Calculated properties

tetragonal MnNaAs (space group P4/nmm, no. 129) by r2SCANh => theoretical bandgap 1.72 eV
rhombohedral AlLuO3 (space group R-3, no. 148) by PBEsol => theoretical smallest direct gap 4.48 eV
orthorhombic SrBr2·H2O (space group Pnma, no. 62) by r2SCAN+rVV10 => mean atomic volume 18.5 Å³/atom
stibnite (Sb2S3) (space group Pnma) by HSE06 => theoretical smallest direct gap 2.04 eV; vs experiment: smallest direct gap 1.72 eV (single crystal, direct, optical absorption)
EuNiIr (space group P4122) by r²SCAN => formation energy per atom -0.43 eV atom⁻¹
trigonal As3SeCl (space group P31m, no. 157) by r2SCAN+rVV10 => total magnetic moment per atom 0.00 Bohr magnetons per atom
orthorhombic TaCuNa2Se4 (space group Pma2, no. 28) by HSE06 => theoretical bandgap 3.02 eV
cubic CuNiMgSb (space group F-43m, no. 216) by r²SCAN => theoretical density 7.30 g/cm^3, E_compound − E_competing phases 272 meV atom⁻¹, cohesive energy (E_coh) 3.26 eV atom⁻¹, density of states at the Fermi energy 0.20 per eV per atom
orthorhombic ordered InI0.5Br0.5 (space group Amm2, no. 38) by r2SCAN+rVV10 => mean atomic volume 33.7 Å³/atom
orthorhombic SnCu2S3 (space group Imm2, no. 44) by HSE06 with spin-orbit coupling => theoretical bandgap 0.50 eV
orthorhombic LuTbS3 (space group Cmcm, no. 63) by r²SCAN (remark: 4f moments left out) => total magnetic moment per atom 0.00 Bohr magnetons per atom
cubic NiHgRb2Cl6 (space group Fm-3m, no. 225), transition: Néel by r2SCAN+rVV10 fit to orders => Curie–Weiss temperature ΘCW from exchange parameters fitted to magnetic orderings -381 K, magnon bandwidth W from a fit to the energies of magnetic configurations 66 meV, spin-wave velocity (total-energy mapping) 50.0 km s⁻¹
TlMnCl3 (space group Imma) by r2SCAN+U+rVV10 => mean atomic volume 24.7 Å³/atom
ThNF (space group R-3m) by r²SCAN => mean atomic volume 15.7 Å³/atom
tetragonal Pb5Mg7Rb6 (space group I4mm, no. 107) by r²SCAN => formation energy per atom -0.20 eV atom⁻¹
monoclinic CoNaF4 (space group P21/c, no. 14) by r2SCAN+U => formation energy per atom -2.48 eV atom⁻¹
monoclinic ZnAgCsF5 (space group C2/c, no. 15) by r²SCAN => theoretical density 5.02 g/cm^3, cohesive energy (E_coh) 3.43 eV atom⁻¹
Pb2MgF6 (space group P21) by HSE06 => theoretical bandgap 6.23 eV
Bi (space group C2) by r2SCAN+rVV10 => formation energy per atom 0.12 eV atom⁻¹
PrSiB3 (space group Cmmm) by PBE => theoretical density 5.05 g/cm^3, E_compound − E_competing phases 41 meV atom⁻¹, density of states at the Fermi energy 0.21 per eV per atom
CoF2 (space group P-3m1), transition: Curie by r2SCAN+U fit to orders, mean field => mean-field Curie temperature from energy mapping 65 K
cubic Ag2MgGd (space group Fm-3m, no. 225) by r²SCAN (remark: the magnetic order is undecided) => total magnetic moment per atom 1.94 Bohr magnetons per atom
Ni2PtZn5 (space group I4/mmm) by r²SCAN => bulk modulus 156 GPa
trigonal MnNbSb2 (space group P-3m1, no. 164) by r2SCAN+rVV10 => theoretical density 7.58 g/cm^3, E_compound − E_competing phases 93 meV atom⁻¹, cohesive energy (E_coh) 4.17 eV atom⁻¹, density of states at the Fermi energy 0.30 per eV per atom
double perovskite GaAgCs2Br6 by DD-r2SCANH with spin-orbit coupling => theoretical bandgap 1.81 eV
tetragonal Pt2ThB2C (space group I4/mmm, no. 139) by r²SCAN => formation energy per atom -0.71 eV atom⁻¹
triclinic Fe5Tl3O9 (space group P-1, no. 2) by r²SCAN => theoretical bandgap 1.12 eV
cubic Th8C (space group Fm-3m, no. 225) by r2SCAN+rVV10 => G-modulus 28 GPa, Young's modulus 71 GPa
monoclinic NiBa2Cs7 (space group C2/m, no. 12), spin-unpolarized by r²SCAN => formation energy per atom 0.07 eV atom⁻¹
Th2USb2As3 (space group P4/nmm) by r²SCAN => mean atomic volume 26.6 Å³/atom
orthorhombic CuKS (space group Cmcm, no. 63) by r2SCAN+rVV10 => formation energy per atom -0.82 eV atom⁻¹
cubic ScLiCs2Br6 (space group Fm-3m, no. 225) by r2SCAN+rVV10 => mean atomic volume 31.0 Å³/atom